Simulation summary

According to r2SCAN+rVV10 shifted to the HSE06 gap, monoclinic CsK5I6 (cesium potassium iodide) [C2/m] has a n(0) of 1.72, an ion-clamped dielectric constant of 2.96, a refractive index n (λ = 589 nm) of 1.76, an optical birefringence (λ → ∞) of 0.000, a birefringence Δn at 589 nm of 0.000 and an Abbe value of 27.